Computed values

At the r²SCAN level, HgMg26Se27 (100) (Fm-3m, No. 225) shows a γ_surf of 0.4 J/m^2.
According to r²SCAN+D4, the (0001) surface of 2H-WSe2 (P63/mmc) has a γ_surf of 0.2 J/m^2.
At the r²SCAN level, the (110) surface of Hg3SeS2 (C2) shows a γ_surf of 0.2 J/m^2.
At the r²SCAN level, Sn3Ba2O8 (31-1) (C2/m, No. 12) shows a γ_surf of 0.7 J/m^2.
At the r²SCAN level, LaSr8Ba7O16 (10-17) (R-3m, No. 166) shows a γ_surf of 0.6 J/m^2.
According to r²SCAN+rVV10, GaHg2AgSe4 (101) (I-42m, No. 121) (remark: perhaps lowered by a distortion) has a γ_surf of 0.4 J/m^2.
According to r²SCAN, In9Mg2Sr3 (123) (Immm, No. 71) has a γ_surf of 0.6 J/m^2.
According to DFT-LDA, Hf5N2 (100) (C2/c, No. 15) has a γ_surf of 2.5 J/m^2.
According to r²SCAN, Aurivillius-phase strontium bismuth tantalate (110) (Cmc21, No. 36) has a γ_surf of 1.1 J/m^2.
At the r²SCAN level, ScBaF5 (131) (C2/c, No. 15) shows a γ_surf of 0.4 J/m^2.
At the r²SCAN level, Co4TiZr (211) (F-43m, No. 216) shows a γ_surf of 2.5 J/m^2.
According to r²SCAN, HgHo2O4 (100) (C2/m, No. 12) has a γ_surf of 0.7 J/m^2.
According to r²SCAN, MgCaSrTeO6 (11-2) (Pc, No. 7) has a γ_surf of 1.5 J/m^2.
According to r²SCAN, the (10-11) surface of V6Fe7 (R-3m) has a γ_surf of 2.5 J/m^2.
At the r²SCAN level, the (010) surface of Mn2Al13 (P-1) shows a γ_surf of 1.1 J/m^2.
At the r²SCAN level, CuAl2-type dimanganese boride (103) shows a γ_surf of 2.8 J/m^2.